Calculated properties

formula, symmetry, case, theory, result
AlTi2, "I4/mcm, no. 140", -, DFT-PBEsol, "density of states within about 0.2 eV of the Fermi level 1.209 states/eV per atom; Drude plasma energy (mean over directions) 3.514 eV; Drude plasma energy (in the basal plane) 3.234 eV; Drude plasma energy (along c) 4.016 eV; resistivity times mean free path, ρλ (mean over directions) 11.09 10⁻¹⁶ Ω m²; resistivity times mean free path, ρλ (in the basal plane) 12.33 10⁻¹⁶ Ω m²"
Sn4CuNi, "P4/mmm, no. 123", under +3.6% shear between [110] and [001], DFT-r2SCAN, density of states within about 0.2 eV of the Fermi level 0.355 states/eV per atom; shear stress 0.872 GPa
Nb2CSi, "Pmm2, no. 25", constrained to the W2CSi lattice, WC, density of states within about 0.2 eV of the Fermi level 0.687 states/eV per atom; mean Fermi velocity 2.946 10⁵ m/s
W5Ti3, "Cmmm, no. 65", -, DFT-PBEsol, density of states within about 0.2 eV of the Fermi level 1.206 states/eV per atom; shear modulus (Hill average) 67.66 GPa; Young's modulus (Hill average) 185.0 GPa; Poisson's ratio (Hill average) 0.367; longitudinal speed of sound in a polycrystal 4.764 km/s; transverse speed of sound in a polycrystal 2.180 km/s